With DFT-r2SCAN, we obtain for SrRh2B2 (No. 70) a one-dimensional r.m.s. amplitude of vibration of strontium atoms at 298 K of 0.084 Å, a one-dimensional r.m.s. amplitude of vibration of rhodium atoms at 298 K of 0.063 Å and a one-dimensional r.m.s. amplitude of vibration of boron atoms at 298 K of 0.081 Å.
Calculations on NiFeSe4 (No. 14) with DFT-r2SCAN yield a one-dimensional r.m.s. amplitude of vibration of nickel atoms at 298 K of 0.077 Å, a one-dimensional r.m.s. amplitude of vibration of iron atoms at 298 K of 0.062 Å and a one-dimensional r.m.s. amplitude of vibration of selenium atoms at 298 K of 0.066 Å.
With r²SCAN+rVV10, we obtain for NbS4 (C2/c) a one-dimensional r.m.s. amplitude of vibration of niobium atoms at 298 K of 0.110 Å and a one-dimensional r.m.s. amplitude of vibration of sulfur atoms at 298 K of 0.132 Å.
With DFT-r2SCAN, we obtain for MnIn2AlS6 (C2/c) a one-dimensional r.m.s. amplitude of vibration of manganese atoms at 298 K of 0.099 Å, a one-dimensional r.m.s. amplitude of vibration of indium atoms at 298 K of 0.103 Å, a one-dimensional r.m.s. amplitude of vibration of aluminum atoms at 298 K of 0.098 Å and a one-dimensional r.m.s. amplitude of vibration of sulfur atoms at 298 K of 0.112 Å.
With DFT-r2SCAN, we obtain for low-temperature LaIr2Si2 a one-dimensional r.m.s. amplitude of vibration of lanthanum atoms at 298 K of 0.067 Å, a one-dimensional r.m.s. amplitude of vibration of iridium atoms at 298 K of 0.057 Å and a one-dimensional r.m.s. amplitude of vibration of silicon atoms at 298 K of 0.066 Å.
With r²SCAN+rVV10, we obtain for Sb4Se3S3 (No. 26) a one-dimensional r.m.s. amplitude of vibration of antimony atoms at 298 K of 0.131 Å, a one-dimensional r.m.s. amplitude of vibration of selenium atoms at 298 K of 0.114 Å and a one-dimensional r.m.s. amplitude of vibration of sulfur atoms at 298 K of 0.118 Å.
Calculations on Co2(OH)3Cl (C2/m) with r²SCAN+U yield a one-dimensional r.m.s. amplitude of vibration of cobalt atoms at 298 K of 0.096 Å, a one-dimensional r.m.s. amplitude of vibration of oxygen atoms at 298 K of 0.099 Å, a one-dimensional r.m.s. amplitude of vibration of hydrogen atoms at 298 K of 0.167 Å and a one-dimensional r.m.s. amplitude of vibration of chlorine atoms at 298 K of 0.110 Å.
With r²SCAN+rVV10, we obtain for Cs2UO2Se2 (No. 12) a one-dimensional r.m.s. amplitude of vibration of cesium atoms at 298 K of 0.138 Å, a one-dimensional r.m.s. amplitude of vibration of uranium atoms at 298 K of 0.100 Å, a one-dimensional r.m.s. amplitude of vibration of oxygen atoms at 298 K of 0.132 Å and a one-dimensional r.m.s. amplitude of vibration of selenium atoms at 298 K of 0.124 Å.